{"formula": "Pd7V5", "sg": "C2/m", "xc": "PBEsol", "volume per atom [Å3/atom]": 14}
{"formula": "ordered PtTiSi0.5Ge0.5", "sg": "P4mm", "xc": "PET-OMat-S (machine-learned potential)", "volume per atom [Å3/atom]": 16}
{"formula": "BaFeP", "sg": "P4/nmm", "case": "(101) surface, 10.6 Å film", "xc": "BEEF-vdW", "magnetic moment per atom [μ_B/atom]": 0.2}
{"formula": "CrSeI", "sg": "Pmmn", "case": "2D form, number of layers: 1", "xc": "r2SCAN+rVV10", "maximum local spin moment [μB]": 3.055}